Computed values

Formula  Space group  Functional  Result
triclinic LiFeSe$_{2}$  P1, No. 1  r2SCAN+rVV10  mass density 4.04 g/cm^3; E$_{hull}$ (compound itself excluded from the hull) 28 meV/atom; cohesive energy 3.73 eV atom⁻¹
monoclinic MgBe$_{5}$P$_{4}$  P2/m, No. 10  r2SCAN  enthalpy of formation -0.44 eV atom⁻¹